AgCuInGaTe₄ (I4̄, no. 82) / AMSET without the carriers' screening of phonons (r2SCAN's bands fitted to HSE06's, with spin-orbit coupling) / S (AMSET, n_e = 10¹⁹ cm⁻³, T = 900 K): -174 μV/K / inverse electron lifetime due to polar phonons in the impurity-free crystal at 900 K: 36.1 per ps / polar optical phonon (POP) fraction of intrinsic electron scattering at 900 K: 88 % / electrical conductivity σ calculated with AMSET for 10¹⁹ cm⁻³ electron doping at 900 K: 289 S/cm
Cu₂MgGeTe₄ (I4̄2m, no. 121) / AMSET without the carriers' screening of phonons (r2SCAN's bands fitted to HSE06's, with spin-orbit coupling) / S (AMSET, n_e = 10¹⁹ cm⁻³, T = 900 K): -357 μV/K / inverse electron lifetime due to polar phonons in the impurity-free crystal at 900 K: 38.7 per ps
MgZn₂Te₃ (Cc, no. 9) / AMSET without the carriers' screening of phonons (r2SCAN's bands fitted to HSE06's, with spin-orbit coupling) / S (AMSET, n_e = 10¹⁹ cm⁻³, T = 900 K): -212 μV/K / inverse electron lifetime due to polar phonons in the impurity-free crystal at 900 K: 84.0 per ps / polar optical phonon (POP) fraction of intrinsic electron scattering at 900 K: 92 %
ordered MgSn₀.₅Ge₀.₅P₂ (I4̄, no. 82) / AMSET without the carriers' screening of phonons (r2SCAN's bands fitted to HSE06's, with spin-orbit coupling) / S (AMSET, n_e = 10¹⁹ cm⁻³, T = 900 K): -485 μV/K / inverse electron lifetime due to polar phonons in the impurity-free crystal at 900 K: 100.4 per ps / polar optical phonon (POP) fraction of intrinsic electron scattering at 900 K: 86 % / electrical conductivity σ calculated with AMSET for 10¹⁹ cm⁻³ electron doping at 900 K: 31 S/cm